cubic BAs [F-43m], at 3 GPa by r²SCAN+D4 => mean electronic relative permittivity 9.217, long-wavelength refractive index (mean over directions) 3.036, birefringence (extraordinary less ordinary index) 0.000; vs measured: BAs (zincblende, F-43m) at ambient pressure: refractive index 3.29 (298 K)
potassium sodium vanadium oxide (KNa₂VO₈) [I4̄2m] by r2SCAN meta-GGA => mean electronic relative permittivity 2.920, long-wavelength refractive index (mean over directions) 1.709